Calculated properties

PBEsol run on Ga4Al2P3Sb3 [P3m1], Zn substituting for Ga (site 4 of 4), 1 in 12 (remark: doubtful) finished: ΔE_sub = 0.1 eV
rev-vdW-DF2 run on Bi3Pt2Te [P-3], Pb on the Pt site (next to 6 Bi), substitution level 1/12 (remark: doubtful: it includes the strain energy of another functional's geometry) finished: ΔE_sub = 1.4 eV
HSE06 run on NiZrSi [P4/nmm], Cu on the Ni site, substitution level 1/8 finished: ΔE_sub = 0.6 eV
r2SCAN run on AlCr8Zr3 [P3m1], W on the Zr site (next to 12 Cr and 4 Zr), substitution level 1/9 finished: ΔE_sub = 0.1 eV
HSE06 run on VMo3S6Se2 [P-6m2], Sb on the S site (site 2 of 3), substitution level 1/18 (remark: doubtful: it includes the strain energy of another functional's geometry) finished: ΔE_sub = 2.5 eV
HSE06 run on spinel Ni2GeO4, Br on the O site, substitution level 1/16 (remark: doubtful: it includes the strain energy of another functional's geometry) finished: ΔE_sub = 5.4 eV
r2SCAN+D3(BJ)-ATM run on Hf3CSb [Cmcm], B substituting for C, 1 in 6 finished: ΔE_sub = 0.7 eV
HSE06 run on thortveitite-type Sc2Ge2O7, Co on the Ge site, substitution level 1/8 finished: ΔE_sub = 3.3 eV
HSE06 run on AuPd2AgO4 [P2/m], N on the O site (3-fold site), substitution level 1/12 finished: ΔE_sub = 3.4 eV
HSE06 run on RhKTe2 [R-3m], Mn on the Rh site, substitution level 1/7 finished: ΔE_sub = 0.6 eV
BEEF-vdW run on SnTi3 [Pm-3m], Mn on the Ti site, substitution level 1/24 (remark: doubtful: it includes the strain energy of another functional's geometry) finished: ΔE_sub = 0.7 eV
r2SCAN run on Ag5Pt7 [Cm], Zn on the Pt site (site 5 of 7), substitution level 1/21 finished: ΔE_sub = -1.0 eV